Calculated properties

Within DFT-PBE, Si_Mo× in WMoSi4 (space group No. 123) (24-atom cell, chemical potentials of the pure elements) is found to have an E_form of 5.30 eV.
Within DFT-PBE, the CoNiGeSi (010) surface (space group No. 31) (5.3-Å-thick slab) is found to have a density of electronic states g(E) within roughly 0.2 eV on either side of the Fermi level of 1.081 states/eV per atom.